Computed values

Task: estimate the HSE06 result for v_N in beta-Si₃N₄ (on the N site with 3 Si neighbours at a mean 1.73 Å, net spin 0 μB at charge +1 and 1 μB at charge 0) (remark: such values missed their lab check).
Answer: Franck–Condon energy E_FC in final charge state +1, from the ground-state geometry of initial charge state 0 1.03 eV, Huang–Rhys factor on the q = +1 potential energy surface, starting from the q = 0 structure 25, effective phonon energy ħΩ in charge state +1, along the +1/0 configuration coordinate 35 meV, Franck–Condon energy E_FC in final charge state 0, from the ground-state geometry of initial charge state +1 1.14 eV, Huang–Rhys factor on the q = 0 potential energy surface, starting from the q = +1 structure 24 and effective phonon energy ħΩ in charge state 0, along the +1/0 configuration coordinate 41 meV

Task: estimate the DD-r2SCAN result for interstitial Y in diamond cubic Si (space group Fd-3m) (net spin 1 μB at charge +2 and 2 μB at charge +1) (remark: the spin is unsure; such values missed their lab check).
Answer: Franck–Condon energy E_FC in final charge state +2, from the ground-state geometry of initial charge state +1 0.07 eV, Huang–Rhys factor on the q = +2 potential energy surface, starting from the q = +1 structure 2.6, effective phonon energy ħΩ in charge state +2, along the +2/+1 configuration coordinate 26 meV, Franck–Condon energy E_FC in final charge state +1, from the ground-state geometry of initial charge state +2 0.06 eV, Huang–Rhys factor on the q = +1 potential energy surface, starting from the q = +2 structure 2.5 and effective phonon energy ħΩ in charge state +1, along the +2/+1 configuration coordinate 25 meV

Task: estimate the HSE06 result for the As_N-v_Ga complex in wurtzite GaN (space group P6₃mc, #186) (net spin 1 μB at charge -2 and 0 μB at charge -3) (remark: such values missed their lab check).
Answer: Franck–Condon energy E_FC in final charge state -2, from the ground-state geometry of initial charge state -3 0.49 eV, Huang–Rhys factor on the q = -2 potential energy surface, starting from the q = -3 structure 13, effective phonon energy ħΩ in charge state -2, along the -2/-3 configuration coordinate 31 meV, Franck–Condon energy E_FC in final charge state -3, from the ground-state geometry of initial charge state -2 0.50 eV, Huang–Rhys factor on the q = -3 potential energy surface, starting from the q = -2 structure 14 and effective phonon energy ħΩ in charge state -3, along the -2/-3 configuration coordinate 30 meV

Q: What does r²SCAN give for interstitial F next to interstitial H in monoclinic HfO2 (space group P21/c) (net spin 0 μB at charge 0 and 1 μB at charge -1) (remark: one charge is never the lowest (negative U); one charge would lose its carrier to a band; such values missed their lab check)?
A: The Franck–Condon energy E_FC in final charge state 0, from the ground-state geometry of initial charge state -1 is 0.71 eV, the Huang–Rhys factor on the q = 0 potential energy surface, starting from the q = -1 structure is 17, the effective phonon energy ħΩ in charge state 0, along the 0/-1 configuration coordinate is 32 meV and the effective phonon energy ħΩ in charge state -1, along the 0/-1 configuration coordinate is 20 meV.

Q: What does r²SCAN give for Cu on In's site in bixbyite In2O3 (space group Ia-3) (on the In site with 6 O neighbours at a mean 2.18 Å, net spin 2 μB at charge 0 and 1 μB at charge -1, in a metastable form at charge -1) (remark: one charge would lose its carrier to a band; from an extrapolated curve; such values missed their lab check)?
A: The Franck–Condon energy E_FC in final charge state -1, from the ground-state geometry of initial charge state 0 is 0.75 eV and the Huang–Rhys factor on the q = -1 potential energy surface, starting from the q = 0 structure is 22.

Task: estimate the r²SCAN result for As_O in β-Ga₂O₃ (space group C2/m, #12) (on the O site with 3 Ga neighbours at a mean 1.91 Å, net spin 1 μB at charge 0 and 0 μB at charge -1) (remark: one charge is never the lowest (negative U); such values missed their lab check).
Answer: Franck–Condon energy E_FC in final charge state 0, from the ground-state geometry of initial charge state -1 0.95 eV, Huang–Rhys factor on the q = 0 potential energy surface, starting from the q = -1 structure 33, effective phonon energy ħΩ in charge state 0, along the 0/-1 configuration coordinate 22 meV, Franck–Condon energy E_FC in final charge state -1, from the ground-state geometry of initial charge state 0 1.01 eV, Huang–Rhys factor on the q = -1 potential energy surface, starting from the q = 0 structure 32 and effective phonon energy ħΩ in charge state -1, along the 0/-1 configuration coordinate 25 meV

Q: What does r²SCAN give for Os on Zr's site in monoclinic ZrO2 (space group P21/c) (net spin 2 μB at charge +2 and 3 μB at charge +1) (remark: a lower electronic state was found; such values missed their lab check)?
A: The Franck–Condon energy E_FC in final charge state +2, from the ground-state geometry of initial charge state +1 is 1.07 eV, the Huang–Rhys factor on the q = +2 potential energy surface, starting from the q = +1 structure is 29, the effective phonon energy ħΩ in charge state +2, along the +2/+1 configuration coordinate is 31 meV, the Franck–Condon energy E_FC in final charge state +1, from the ground-state geometry of initial charge state +2 is 1.54 eV, the Huang–Rhys factor on the q = +1 potential energy surface, starting from the q = +2 structure is 60 and the effective phonon energy ħΩ in charge state +1, along the +2/+1 configuration coordinate is 22 meV.

Task: estimate the DD-r2SCAN result for the v_Si-v_Si complex in zinc blende SiGe (an ordered alloy, net spin 1 μB at charge +1 and 0 μB at charge 0) (remark: the same atoms are lower as another defect; it has rearranged away from the named sites; the spin is unsure; may be a broken-symmetry spin state; such values missed their lab check).
Answer: Franck–Condon energy E_FC in final charge state +1, from the ground-state geometry of initial charge state 0 0.05 eV, Huang–Rhys factor on the q = +1 potential energy surface, starting from the q = 0 structure 4.8, effective phonon energy ħΩ in charge state +1, along the +1/0 configuration coordinate 11 meV, Franck–Condon energy E_FC in final charge state 0, from the ground-state geometry of initial charge state +1 0.07 eV, Huang–Rhys factor on the q = 0 potential energy surface, starting from the q = +1 structure 5.7 and effective phonon energy ħΩ in charge state 0, along the +1/0 configuration coordinate 13 meV

Task: estimate the HISS result for the S_O-v_O complex in alpha-quartz SiO₂ (space group P3₂21, #154) (net spin 1 μB at charge +1 and 0 μB at charge 0, in a metastable form at charge +1) (remark: one charge is never the lowest (negative U); such values missed their lab check).
Answer: Franck–Condon energy E_FC in final charge state +1, from the ground-state geometry of initial charge state 0 1.11 eV, Huang–Rhys factor on the q = +1 potential energy surface, starting from the q = 0 structure 22, effective phonon energy ħΩ in charge state +1, along the +1/0 configuration coordinate 41 meV, Franck–Condon energy E_FC in final charge state 0, from the ground-state geometry of initial charge state +1 1.16 eV, Huang–Rhys factor on the q = 0 potential energy surface, starting from the q = +1 structure 21 and effective phonon energy ħΩ in charge state 0, along the +1/0 configuration coordinate 45 meV

Q: What does r²SCAN give for Feᵢ in 4H-SiC (space group P6₃mc, #186) (net spin 0 μB at charge +2 and 1 μB at charge +1, in a metastable form at charge +1) (remark: such values missed their lab check)?
A: The Franck–Condon energy E_FC in final charge state +2, from the ground-state geometry of initial charge state +1 is 0.37 eV, the Huang–Rhys factor on the q = +2 potential energy surface, starting from the q = +1 structure is 5.5, the effective phonon energy ħΩ in charge state +2, along the +2/+1 configuration coordinate is 60 meV, the Franck–Condon energy E_FC in final charge state +1, from the ground-state geometry of initial charge state +2 is 0.35 eV, the Huang–Rhys factor on the q = +1 potential energy surface, starting from the q = +2 structure is 5.2 and the effective phonon energy ħΩ in charge state +1, along the +2/+1 configuration coordinate is 58 meV.

Q: What does HSE06 give for Fe_Al in α-Al₂O₃ (net spin 2 μB at charge +1 and 3 μB at charge 0, in a metastable form at charge 0) (remark: a lower electronic state was found; such values missed their lab check)?
A: The Franck–Condon energy E_FC in final charge state +1, from the ground-state geometry of initial charge state 0 is 1.22 eV, the Huang–Rhys factor on the q = +1 potential energy surface, starting from the q = 0 structure is 16, the effective phonon energy ħΩ in charge state +1, along the +1/0 configuration coordinate is 65 meV, the Franck–Condon energy E_FC in final charge state 0, from the ground-state geometry of initial charge state +1 is 1.43 eV, the Huang–Rhys factor on the q = 0 potential energy surface, starting from the q = +1 structure is 19 and the effective phonon energy ħΩ in charge state 0, along the +1/0 configuration coordinate is 67 meV.

Q: What does r²SCAN give for v_P in cubic InP (space group F-43m, #216) (net spin 0 μB at charge +3 and 1 μB at charge +2) (remark: one charge is never the lowest (negative U); such values missed their lab check)?
A: The Franck–Condon energy E_FC in final charge state +3, from the ground-state geometry of initial charge state +2 is 0.49 eV, the Huang–Rhys factor on the q = +3 potential energy surface, starting from the q = +2 structure is 53, the effective phonon energy ħΩ in charge state +3, along the +3/+2 configuration coordinate is 9 meV, the Franck–Condon energy E_FC in final charge state +2, from the ground-state geometry of initial charge state +3 is 0.46 eV, the Huang–Rhys factor on the q = +2 potential energy surface, starting from the q = +3 structure is 51 and the effective phonon energy ħΩ in charge state +2, along the +3/+2 configuration coordinate is 9 meV.

Task: estimate the DD-r2SCAN result for Pt on Hf's site in HfZrO4 (space group Pc) (net spin 1 μB at charge -1 and 0 μB at charge -2, in a metastable form at charge -2) (remark: such values missed their lab check).
Answer: Franck–Condon energy E_FC in final charge state -1, from the ground-state geometry of initial charge state -2 1.42 eV and Franck–Condon energy E_FC in final charge state -2, from the ground-state geometry of initial charge state -1 1.52 eV

Task: estimate the DD-r2SCAN result for a vacancy of Ga in InGaZnO4 (space group P2/m) (with its cations ordered, net spin 1 μB at charge 0 and 0 μB at charge -1) (remark: one charge is never the lowest (negative U); the same atoms are lower as another defect; such values missed their lab check).
Answer: Franck–Condon energy E_FC in final charge state 0, from the ground-state geometry of initial charge state -1 1.50 eV, Huang–Rhys factor on the q = 0 potential energy surface, starting from the q = -1 structure 49, effective phonon energy ħΩ in charge state 0, along the 0/-1 configuration coordinate 27 meV, Franck–Condon energy E_FC in final charge state -1, from the ground-state geometry of initial charge state 0 1.62 eV, Huang–Rhys factor on the q = -1 potential energy surface, starting from the q = 0 structure 54 and effective phonon energy ħΩ in charge state -1, along the 0/-1 configuration coordinate 27 meV